Simulation summary

When the (10-10) facet of TiV2 [#194] (4.3 Å film) is calculated with DFT-PBEsol, the vacuum work function is 4.0 eV. When the (1 0 0) facet of Mg7Sn [#139] (6.7 Å film) is calculated with DFT-HSE06, the vacuum work function is 3.7 eV.